First-principles data

Compound & Space group & Case & Theory & Vacuum work function [eV] \\
\hline
RbCuTe$_3$ (001) & C2/c & 11.5 Å thick film & r²SCAN+SOC & 4.86 \\
La3ZnN & - & (11-20) film, about 11 Å thick (on the ordered crystal's own axes) & GGA-PBEsol & 2.29 \\
TaSe$_2$ & - & freestanding sheet & vdW-DF-cx & 5.62 \\
Nb$_6$Mo$_5$Cu (001) & Immm & 13.5 Å thick film & r²SCAN & 4.72 \\
Y5PtS4 & I4/mmm & (100) surface, 5.9 Å film & vdW-DF-cx & 2.53 \\
Hf$_3$TaNi$_2$ (110) & Fmm2 & 8.8 Å thick film & r²SCAN & 3.93 \\
V3W3Mo2 & Immm & (010) surface, 10.9 Å film & vdW-DF3-opt2 & 4.92 \\
BaRuRhP2 & I-4m2 & (100) surface, 5.9 Å film & HSE & 3.91 \\